K3 Mn2 P3 S1 Ti1 [Cm, no. 8] by r2SCAN+rVV10 → density 2.71 g/cm³, energy relative to competing phases 167 meV atom⁻¹, cohesive energy per atom 3.65 eV per atom
Cs2HgTe [Fm-3m] by r2SCAN+rVV10 → density 5.68 g/cm³, energy relative to competing phases 12 meV atom⁻¹, cohesive energy per atom 2.14 eV per atom
Co2 Pd14 S7 [P-43m, no. 215] by r2SCAN meta-GGA → density 8.52 g/cm³, energy relative to competing phases 25 meV atom⁻¹, cohesive energy per atom 4.10 eV per atom, N(E$_{F}$) 0.32 per eV per atom
Ge1 S1 Se3 [Pmmn, no. 59] by r2SCAN+rVV10 → density 4.65 g/cm³, energy relative to competing phases 135 meV atom⁻¹, cohesive energy per atom 3.12 eV per atom, N(E$_{F}$) 0.22 per eV per atom
NdCrOTe [P4/nmm] by r2SCAN meta-GGA → density 6.78 g/cm³, energy relative to competing phases 105 meV atom⁻¹
Ba1 Ge1 O6 S1 [P-1, no. 2] by r2SCAN meta-GGA → density 4.30 g/cm³, energy relative to competing phases 62 meV atom⁻¹, cohesive energy per atom 5.06 eV per atom
Pt3 S2 [R32, no. 155] by r2SCAN+rVV10 → density 12.78 g/cm³, energy relative to competing phases 379 meV atom⁻¹, cohesive energy per atom 4.94 eV per atom, N(E$_{F}$) 0.38 per eV per atom
Bi2 Cu2 O5 [Ibam, no. 72] by r2SCAN+rVV10 → density 8.68 g/cm³, cohesive energy per atom 4.09 eV per atom